Simulation summary

Crystal; Symmetry; Case; Method; Result
Ru3CoAl4; I4/mmm; (100) surface, 10.4 Å film; r²SCAN; "average nearest-neighbor distance 2.520 angstrom; distance between the top and bottom atomic planes of the slab 8.328 angstrom; shortest nearest-neighbor distance 2.466 angstrom"
La3Pt3Ge; P-1; neutral La vacancy (7-fold site), 28-atom cell; HSE12; average DOS within approximately ±0.4 eV of the Fermi level 0.505 states/eV per atom